Ir2Pt (P-3m1, #164) was studied in r2SCAN, where its ⟨q_Bader⟩(Ir) equals 0.05 e and its ⟨q_Bader⟩(Pt) equals -0.10 e. Sc5Rh4In (P4/mmm) was studied in r2SCAN, where its ⟨q_Bader⟩(Sc) equals 1.54 e, its ⟨q_Bader⟩(Rh) equals -1.65 e and its ⟨q_Bader⟩(In) equals -1.08 e. Within r2SCAN+rVV10, C8H3ClN3OS4 (Pna21) is found to have a ⟨q_Bader⟩(C) of 0.36 e, a ⟨q_Bader⟩(H) of 0.12 e, a ⟨q_Bader⟩(O) of -1.19 e, a ⟨q_Bader⟩(N) of -1.34 e, a ⟨q_Bader⟩(S) of 0.55 e and a ⟨q_Bader⟩(Cl) of -0.24 e. Within r2SCAN, Hf2Au3 (P4/nmm, #129) is found to have a ⟨q_Bader⟩(Hf) of 1.49 e and a ⟨q_Bader⟩(Au) of -0.98 e. Rb2CuI3 (C2/c, #15) was studied in r2SCAN+rVV10, where its ⟨q_Bader⟩(Rb) equals 0.83 e, its ⟨q_Bader⟩(Cu) equals 0.32 e and its ⟨q_Bader⟩(I) equals -0.66 e. Zr3Ru2Rh (P4/mmm, #123) was studied in r2SCAN, where its ⟨q_Bader⟩(Zr) equals 1.56 e, its ⟨q_Bader⟩(Ru) equals -1.56 e and its ⟨q_Bader⟩(Rh) equals -1.55 e. Within r2SCAN, Mn14FeGa (Cmmm, #65) is found to have a ⟨q_Bader⟩(Mn) of 0.07 e, a ⟨q_Bader⟩(Fe) of -0.40 e and a ⟨q_Bader⟩(Ga) of -0.52 e. LaCu2Al4Si (Pmm2, #25) was studied in r2SCAN, where its ⟨q_Bader⟩(La) equals 1.37 e, its ⟨q_Bader⟩(Cu) equals -1.64 e, its ⟨q_Bader⟩(Al) equals 0.60 e and its ⟨q_Bader⟩(Si) equals -0.50 e. Within r2SCAN, RuRh2PtGa4 (R-3m, #166) is found to have a ⟨q_Bader⟩(Ru) of -0.62 e, a ⟨q_Bader⟩(Rh) of -0.59 e, a ⟨q_Bader⟩(Pt) of -0.95 e and a ⟨q_Bader⟩(Ga) of 0.68 e. Within r2SCAN, Ta6Al7 (R-3m, #166) is found to have a ⟨q_Bader⟩(Ta) of 0.15 e and a ⟨q_Bader⟩(Al) of -0.13 e. C26H24Cl2CoN8O10S2 (P-1) was studied in r2SCAN+rVV10, where its ⟨q_Bader⟩(Cl) equals 3.29 e. LaAlNpO6 (P-31c, #163) was studied in r2SCAN+U, where its ⟨q_Bader⟩(La) equals 2.29 e, its ⟨q_Bader⟩(Al) equals 2.59 e, its ⟨q_Bader⟩(Np) equals 2.82 e and its ⟨q_Bader⟩(O) equals -1.28 e. K4Eu2UGe4O16 (P-1, #2) was studied in r2SCAN, where its ⟨q_Bader⟩(K) equals 0.87 e, its ⟨q_Bader⟩(Eu) equals 2.17 e, its ⟨q_Bader⟩(U) equals 3.04 e, its ⟨q_Bader⟩(Ge) equals 2.43 e and its ⟨q_Bader⟩(O) equals -1.29 e. LaGdO2Te (I4mm, #107) was studied in r2SCAN, where its ⟨q_Bader⟩(La) equals 2.00 e, its ⟨q_Bader⟩(Gd) equals 2.05 e, its ⟨q_Bader⟩(O) equals -1.36 e and its ⟨q_Bader⟩(Te) equals -1.32 e. Within r2SCAN, Sr3CuAg3 (C2/m, #12) is found to have a ⟨q_Bader⟩(Sr) of 1.32 e, a ⟨q_Bader⟩(Cu) of -0.62 e and a ⟨q_Bader⟩(Ag) of -1.11 e. Within r2SCAN+rVV10, C20H18I4N4O2 (P-1, #2) is found to have a ⟨q_Bader⟩(C) of 0.26 e, a ⟨q_Bader⟩(H) of 0.10 e, a ⟨q_Bader⟩(O) of -1.26 e, a ⟨q_Bader⟩(N) of -1.33 e and a ⟨q_Bader⟩(I) of 0.23 e. Within r2SCAN+rVV10, ordered SnTe0.2Se0.8 (C2/m, #12) is found to have a ⟨q_Bader⟩(Sn) of 0.87 e, a ⟨q_Bader⟩(Te) of -0.70 e and a ⟨q_Bader⟩(Se) of -0.91 e. Cs2BaI4 (C2/m) was studied in r2SCAN+rVV10, where its ⟨q_Bader⟩(Cs) equals 0.82 e, its ⟨q_Bader⟩(Ba) equals 1.50 e and its ⟨q_Bader⟩(I) equals -0.79 e. C14H10CuN4O6S2 (P-1, #2) was studied in r2SCAN+rVV10, where its ⟨q_Bader⟩(Cu) equals 1.26 e, its ⟨q_Bader⟩(C) equals 0.27 e, its ⟨q_Bader⟩(O) equals -1.23 e, its ⟨q_Bader⟩(N) equals -0.57 e, its ⟨q_Bader⟩(H) equals 0.31 e and its ⟨q_Bader⟩(S) equals 0.74 e. Within r2SCAN+rVV10, BaIrAuBi2 (P21/m, #11) is found to have a ⟨q_Bader⟩(Ba) of 1.30 e, a ⟨q_Bader⟩(Ir) of -1.07 e, a ⟨q_Bader⟩(Au) of -0.65 e and a ⟨q_Bader⟩(Bi) of 0.21 e. RbK2ScI6 (R3, #146) was studied in r2SCAN+rVV10, where its ⟨q_Bader⟩(Rb) equals 0.82 e, its ⟨q_Bader⟩(K) equals 0.84 e, its ⟨q_Bader⟩(Sc) equals 1.84 e and its ⟨q_Bader⟩(I) equals -0.72 e. Within r2SCAN, BaIn5 (P6/mmm, #191) is found to have a ⟨q_Bader⟩(Ba) of 1.20 e and a ⟨q_Bader⟩(In) of -0.24 e. Within r2SCAN, Co3Ga2Al (P4/mmm, #123) is found to have a ⟨q_Bader⟩(Co) of -0.86 e, a ⟨q_Bader⟩(Ga) of 0.29 e and a ⟨q_Bader⟩(Al) of 2.01 e. Within r2SCAN, ZrAu5 (C2/m, #12) is found to have a ⟨q_Bader⟩(Zr) of 1.90 e and a ⟨q_Bader⟩(Au) of -0.38 e.